Compound, Case, Theory, Remark, Isotropic hyperfine coupling constant of ¹⁷⁷Hf [MHz], ¹⁷⁷Hf anisotropic hyperfine parameter b (A∥ = a + 2b) [MHz]
m-HfO2, "Ba_{Hf}–Ba_{Hf} complex, charge -1, spin 1/2, about C1 symmetry, nucleus: Hf with 7 O at 2.01 to 2.28 Å, 2.01 Å from the atom with the most spin", HSE, this charge is never the stable one; the isotropic part lacks core polarization, -26.2, -0.70